First-principles data

At the r2SCAN+rVV10 level, the etch step (*O)3GeF + HF(g) + H2O(g) → (*O)2GeF2 + *OH + H2O(g) (HF breaking the Ge-O back bond, with H2O as the proton's relay; Ge in place of the reacting Si atom) on α-cristobalite SiO2(101) surface with 4.9 single silanols/nm² (lateral cell size: 1.63 nm²) (remark: the saddle covers only a later part of the step; charges from the smooth valence density) shows a Bader charge of the reacting Ge atom at the transition state of 2.63 e and a Bader charge of the reacting F atom at the transition state of -0.72 e.